alpha-Al2O3 in R-3c, Ge on Al's site, charge -2, spin 1/2, about C3 symmetry, nucleus: Al with 6 O at 1.87 to 2.06 Å, 2.94 Å from the atom with the most spin by DD-PBE0 on HSE06 geometries (remark: this charge is never the stable one) -> quadrupole coupling constant CQ(²⁷Al) 4.18 MHz, site spin magnetisation (Voronoi-cell integration) 0.063 electrons
Ge–Si scission by 2 HF(aq) in the Ge(SiH3)(OH)2-SiH3 cluster representing SiGe, extra explicit H2O: 3, etchant: 1 mol/L, preassociated, mechanism: associative, path: alternative to lowest found by LC-ωPBE-D3(BJ)/SMD//B3LYP-D4 (remark: this method missed its lab check; ωB97M-V's barriers for Ge and SiGe are far above those from measured etch rates) -> largest free energy barrier at 25 °C measured from the reactants or any preceding minimum 164.3 kJ mol⁻¹
ZB InP, Al_i defect, q = +3 by HSE06 (partly with r²SCAN force constants) + T-matrix (remark: not checked against measurements; the defect's scattering is probably a little low; a weak resonance can come from the cell's size) -> phonon frequency at the scattering resonance 3.4 THz
c-In2O3, Ta_In defect, In(C2) site, q = +2, without phonon-carrier scattering by HSE06 (partly with r²SCAN force constants) + T-matrix and Boltzmann transport (remark: the same calculation in r2SCAN missed its lab check on dopants that give free carriers; the defect's scattering is probably a little low) -> defect density required to reduce the lattice thermal conductivity by 10% at 300 K 1e+20 cm⁻³
dissociative ionization of gas-phase SbClBr2 by electron impact to give SbClBr⁺ + Br + 2e⁻ by PBE0-D3(BJ)//ωB97X-D3(BJ) (remark: not checked against measurements) -> thermochemical threshold at 0 K 11.01 eV
freestanding (111)-oriented Hf0.5Zr0.5O2 thin film 6 cation layers thick, cut from the ferroelectric orthorhombic Pca2_1 phase, P ∥ c, alternating Hf/Zr planes, 1×2 cell, 2 OH⁻ (+ face) and 2 H⁺ (− face) adsorbed per 91 Å² by LDA on r²SCAN+rVV10 geometries (remark: not checked against measurements; sensitive to the arrangement of H) -> vacuum level of the positively polarized surface relative to the negatively polarized surface 0.58 eV
the reaction CH2CCHCH* → C2H2* + CH2C* on Ir(111) by optB88-vdW//rev-vdW-DF2 (remark: not checked against measurements) -> ΔrE for separately adsorbed species -0.25 eV
N incorporated interstitially just under the mixed Al–Sc termination of Al3Sc(111), most favorable subsurface site in the 2.15–4.3 Å depth range for the most weakly adsorbed atom at a coverage of 4.6 N atoms per nm² (4 per supercell), the rest left on the surface by rev-vdW-DF2 -> maximum host displacement Δr_max due to all N atoms in the cell 0.72 Å, lattice distortion energy of the host per cell, induced by all N atoms together 1.14 eV
NMe3 adsorbed on bare Mo(110), molecularly adsorbed at 0.89 per nm² by vdW-DF2 -> shortest bond from adsorbate N to surface Mo 2.59 Å
orthorhombic Al6Re in Cmcm by r²SCAN (remark: not checked against measurements) -> (ħω_p,a)² 5.87 eV², bb component of the squared intraband plasma frequency, (ħω_p,bb)² 12.4 eV², squared Drude plasma frequency (ħω_p)² along c 13.0 eV²
YPd2Ge in Pnma, r2SCAN structure, axes c < b < a by r²SCAN with spin–orbit coupling -> ⟨vF⟩ 3.57 ×10⁵ m/s
cubic rocksalt (B1) GaN with 58.3% scandium substitution on the cation sublattice, relaxed lattice parameters and positions (zero stress), one Sc28Ga20N48 SQS, no configurational averaging by r²SCAN+rVV10 -> cell volume divided by the number of cation sites 21.09 Å3
the gas-phase dissociative electron attachment e⁻ + MoF5(SMe) → MoF4(SMe) + F⁻ by ωB97M-V//ωB97X-D3(BJ) (remark: not checked against measurements) -> thermochemical threshold at 0 K -0.44 eV
amorphous In-Ga-Zn oxide (In:Ga:Zn = 5:1:6), Zn atom (bonded to 4 O; 3.78 Å from the defect) at an O vacancy holding one H (charge -1; as H on metal; the missing O was bonded to 2 In and 2 Zn; nearest metals Zn at 1.9 Å, In at 2.1 Å, In at 2.1 Å, Zn at 2.5 Å and In at 3.2 Å) by LAK on r²SCAN geometries (remark: such values missed their lab check; a learned potential made the glass; it may ionize in a larger cell; metals trap two of the electrons, and in HSE06 such forms are almost never as stable as charge +1) -> nuclear quadrupole coupling constant C_Q of ⁶⁷Zn 23.0 MHz
InGaZnO4 in P2/m, N on O's site, Ga and Zn ordered in rows, charge 0, spin 1/2, on the O site with 2 Ga and 2 Zn at a mean 2.03 Å, about Cs symmetry, nucleus: In with 6 O at 2.14 to 2.22 Å, 3.22 Å from the atom with the most spin by PBEsol on HSE06 geometries -> NQCC of ¹¹⁵In 147 MHz, site spin magnetisation (Voronoi-cell integration) -0.001 electrons
otherwise bare Si(001)-(2×1) with one C atom immediately beneath the site, reaction SiH2* → SiH* + H* (decomposition of an adsorbed fragment; the group's H moves to a surface Si atom that is bonded to its site) bridging neighbouring atoms of two dimers in one row (Si and Si), slab model with a 2.36 nm² lateral cell by r²SCAN+rVV10 -> zero-point correction to the activation barrier -0.07 eV
MgF2(110), reaction Mg* + 2 F* + Ga(NMe2)3(g) → Mg vacancy + MgF(NMe2)(g) + GaF(NMe2)2(g) at a top Mg atom (originally bonded to 5 F), 1.58 nm² cell by r²SCAN+rVV10 (remark: this method missed its lab check on which materials etch) -> overall reaction energy per removed atom 6.93 eV
monoclinic ZrO2, V_Zr–V_O, charge -1, spin 1/2, on the O site with 3 Zr at a mean 2.09 Å, about C1 symmetry, nucleus: Zr with 7 O at 2.06 to 2.26 Å, 2.22 Å from the atom with the most spin by r²SCAN on HSE06 geometries (remark: this charge is never the stable one; the isotropic part is numerically unsure by about 3 MHz; the isotropic part lacks core polarization; in a test radical the isotropic part was over 25% off the all-electron value) -> ⁹¹Zr isotropic hyperfine coupling constant 10.8 MHz
monoclinic P21/c phase of ZrO2 with 6.25 cat.% Al, a compensating O-vacancy site fraction of 1.56% and an uncompensated one of 3.12%, relaxed lattice parameters and positions (zero stress), one Zr30Al2O61 SQS, no configurational averaging by LDA (remark: not checked against measurements; the gap is narrow, which makes responses unsure) -> orientationally averaged static dielectric constant, clamped cell 19.6, average high-frequency dielectric constant ε∞ 6.16, lowest eigenvalue of the clamped static dielectric tensor 15.8, intermediate principal value of the clamped static dielectric tensor 20.4, largest principal static dielectric constant at fixed strain 22.7
a 4-atom Mo cluster on monolayer WSe2, unreacted with the surface by HSE06+D3(BJ)//r²SCAN+rVV10 (remark: the same calculation in r2SCAN+rVV10 missed its lab check; rests on an intact structure that is metastable against reacting with the surface; the program warned about an electronic state) -> energy of the heaped or upright form less the flat-lying form -0.30 eV
an isolated pair of neutral Mo and W atoms, lowest electronic state found, positive if the W end is positive by scalar-relativistic r²SCAN -> dipole moment function μ(R) at R = 0.35 Å -0.32 D, dipole moment function μ(R) at R = 0.4 Å -3.05 D, dipole moment function μ(R) at R = 0.45 Å -0.20 D, dipole moment function μ(R) at R = 0.5 Å -0.91 D, dipole moment function μ(R) at R = 0.6 Å 0.18 D, dipole moment function μ(R) at R = 0.7 Å -4.98 D
cubic Mo3Al in Pm-3n, off-center C_Al by PBEsol + defect scattering theory (remark: not checked against measurements; another form has nearly the same energy) -> residual resistivity per atomic percent in the dilute limit 12.8 μΩ cm per at.%
a-SiO2 (4.1 OH/nm²), trimethylaluminium adsorbed on a full inhibitor layer of acetic acid (bound by AcOH + OH* → C2H3O2* + H2O; 3.4 per nm²), less one molecule per cell,, 1.45 nm² of surface per supercell by HSE06-D3(BJ)//r²SCAN+rVV10 (remark: not checked against measurements; one patch of a glass that a learned potential made; the slab has a lower form) -> molecular E_ads, negative for exothermic adsorption -1.06 eV
dissociative electron attachment to gas-phase Te(SH)2 producing Te(SH)⁻ and SH by B2GP-PLYP-D3(BJ)//ωB97X-D3(BJ) (remark: not checked against measurements) -> thermochemical threshold at 0 K 0.17 eV